First-principles data

compound	space group	case	theory	remark	result
Pd5Sn	#155	Sn_{Pd} (q = 0) center (next to 10 Pd and 2 Sn), 24-atom cell, Sn-rich growth conditions	PBEsol	-	defect formation enthalpy ΔHf -1.33 eV
A15 Ti3Ir	Pm-3n	Ta substituting for Ti, 1 in 24	mBEEF	-	density of states within about 0.4 eV of the Fermi energy 1.240 states/eV per atom
Nb4Pt	#69	-	r2SCAN	-	density of states within about 0.2 eV of the Fermi energy 1.035 states/eV per atom
TlSbTeO6(11-20) surface	#149	5.3-Å-thick slab	EV93	-	valence band maximum below the vacuum level 6.12 eV
Mg2Si3O8	#12	-	rSCAN	doubtful: it includes the strain energy of another functional's geometry	formation energy from the elements -2.99 eV/atom
YSc7N8	#47	-	r2SCAN+D3(BJ)	-	computed max. energy gap near EF 0.318 eV; computed occupied-unoccupied gap 0.318 eV
CdPSe2S	#12	two-dimensional crystal, 1-layer slab	rVV10	-	cleavage energy Ecl 0.33 J/m^2
Mg5Zn2O7	#71	-	DD-PBE0	-	computed max. energy gap near EF 5.950 eV; computed occupied-unoccupied gap 5.950 eV
cubic Laves phase TiCo2	-	Sb_{Ti} center, sublattice concentration 1/16	r2SCAN	-	density of states within about 0.4 eV of the Fermi energy 1.022 states/eV per atom; spin polarization P close to the Fermi level -32.19 %
Ti6CoRu7Al2	C2	-	PET-OMat-S (machine-learned potential)	-	volume per atom 14.2 Å³ per atom
KCl2(010) surface	#12	4.3-Å-thick slab	PET-OMat-S (machine-learned potential)	-	surface energy γ 0.20 J/m^2
Rb2NaIrCl6	P-3m1	(11-20) surface, 14.0 Å film	HSEsol	-	computed minimum direct band gap 3.378 eV
InAl2PSb2	P3m1	(11-20) surface, 8.5 Å film	MS-B86bl	-	valence band maximum below the vacuum level 4.93 eV
CoRh2Pd12	C2/m	-	r2SCAN	doubtful: the cells may be in different spin or electronic states, so their differences needn't come from the stated change	density of states within about 0.4 eV of the Fermi energy 1.151 states/eV per atom; mixing energy relative to RhPd4 and CoPd4 in the R-3m structure -19.63 meV per atom
FeCoPt2	#8	-	EAM (force field)	-	G_VRH 57.37 GPa; VRH Young's modulus 158.5 GPa; Poisson's ratio νH in the Hill approximation 0.381; aggregate compressional wave velocity VP 4.269 km s⁻¹; transverse acoustic velocity vT in polycrystalline form 1.870 km s⁻¹; Debye temperature from elastic wave velocities 268.9 K
Fr2SnI4	I4/mmm	-	PET-MAD-S 1.6+D3(BJ) (machine-learned potential)	-	formation energy from the elements -1.46 eV/atom
MgTaRh2(110) surface	#123	6.4-Å-thick slab	HSEsol+SOC	-	density of states within about 0.2 eV of the Fermi energy 0.576 states/eV per atom
BaAgCrTe3	P21/m	-	HISS	-	hole effective mass mh* harmonically averaged over directions 0.303 mₑ; maximum spin magnetic moment on a single atom 3.499 μB
HfZrS2Te2	-	Ti substituting for Hf in a sheet, 1 in 6	r2SCAN	-	work function 5.09 eV
BaPdCuSb2(100) surface	#129	9.3-Å-thick slab	PBEsol	-	surface energy γ 0.75 J/m^2
BeZnSe2	Pmn21	(110) surface, 10.2 Å film	PET-MAD-S 1.6 (machine-learned potential)	-	surface energy γ 0.92 J/m^2
FrRbSb3	Fmmm	Si substituting for Sb (site 1 of 2), 1 in 18	HSE06	-	computed max. energy gap near EF 0.324 eV; computed occupied-unoccupied gap 0.189 eV; maximum spin magnetic moment on a single atom 0.180 μB
Rh2ZnB	#63	-	PET-OMat-S (machine-learned potential)	-	volume per atom 12.2 Å³ per atom
ZrFeSb	#186	-	r2SCAN+rVV10	-	formation energy from the elements -0.41 eV/atom